Computed values

When Li2AlO(BO3) in P2_1/c, monoclinic (300 K) is calculated with r2SCAN meta-GGA, the lattice thermal conductivity within one 100 nm grain (a) is 3.9 W/(m K), the lattice thermal conductivity within one 100 nm grain (b) is 6.4 W/(m K) and the lattice thermal conductivity within one 100 nm grain (c) is 4.7 W/(m K).